DFT results

When Hf adatom on free-standing monolayer 2H-WS2 is calculated with hybrid DFT (HSE06) (remark: the same atoms are lower as another defect; not checked against measurements), the binding energy of the free neutral atom to the sheet (positive if bound) is 1.43 eV. When a surface O atom (bonded to H and Si, and to Ti of the adsorbate; 0.4 Å below the adsorbate-free surface's top heavy atom) beside intact adsorbed TiF4 on amorphous SiO2 with a surface OH density of 4.1 nm⁻² (coverage 0.69 per nm²) is calculated with r²SCAN on r²SCAN+rVV10 geometries (remark: one small patch, and a learned potential made the glass; the surface is metastable, as it has a lower form), the Bader effective charge of oxygen in the ground state is -1.46 e and the QTAIM charge of O in the presence of the core hole, including the hole's charge is -0.87 e. We ran ωB97M-V/C-PCM//B3LYP-D4 on the aqueous Ge(OH)3-OGe(OH)3 + HF + H3O⁺ reaction (Ge–O cleavage, GeO2 cluster model) (3 further explicit waters, etchant at 1 mol/L, its parts already together, associative path) (remark: this method missed its lab check; the change with temperature is unreliable) and found that its base-10 logarithm of the per-bond Eyring rate in s⁻¹ at 80 °C and a pre-associated etchant concentration of 1 mol L⁻¹ is 3.2. When interstitial H in amorphous In-Ga-Zn oxide (In:Ga:Zn = 2:3:1) (mean over sites) is calculated with HISS (remark: a learned potential made the glass; not checked against measurements; leaves out levels buried in the valence band, so may be too shallow; some of its traps are shallow in r2SCAN, and may ionise in a larger cell), the filled Kohn-Sham defect level relative to the conduction band minimum (charge -1, as a hydroxyl beside two trapped electrons) is -1.51 eV. We ran RPBE//rev-vdW-DF2 on SiI3N(CH3)2* dissociation into SiI2N(CH3)2* and I* on the Si-terminated C49-TiSi2(021) surface (a < c < b) and found that its transition-state level on the energy profile, with the gas-phase reactant as zero is 0.73 eV. When oxygen-site fluorine in α-quartz germanium(IV) oxide (charge -1, atom: Ge with 3 O at 1.79 to 1.86 Å, 1 F at 1.88 Å and 1 Ge at 2.48 Å, 1.3 Å from the defect) is calculated with PBEsol ΔSCF on r²SCAN geometries (remark: such values missed their lab check), the Ge 2p core-level shift relative to the perfect crystal is -1.28 eV. When wurtzite AlN with Be on 25% of the cation sites and Si on 25% of the cation sites (stress-free, one quasi-random Al24Be12Si12N48 cell, single domain) is calculated with DFT (r2SCAN) (remark: not checked against measurements), the elastic constant C11 is 410 GPa, the elastic constant C12 is 122 GPa, the elastic constant C13 is 100 GPa, the elastic constant C33 is 412 GPa and the elastic constant C44 is 130 GPa. When the gas-phase reaction TaO(OH)3 → TaO(OH)2 + OH is calculated with a collision-limit estimate on PBE0-D3(BJ) (remark: not checked against measurements), the log10 of an upper bound on the high-pressure rate constant in s⁻¹ at 200 °C is -38.2, the log10 of an upper bound on the high-pressure rate constant in s⁻¹ at 300 °C is -28.3 and the log10 of an upper bound on the high-pressure rate constant in s⁻¹ at 400 °C is -21.4.